With r2SCAN+rVV10, we obtain for Ti adatom at a close-packed Mo(110) step (remark: the slab's magnetism may be an artefact) a minimum Mo distance at the step's foot of 2.53 Å, a q_B at the foot of the step of 0.87 e and a magnitude of the Hirshfeld spin moment at the step's foot of 0.63 Bohr magnetons.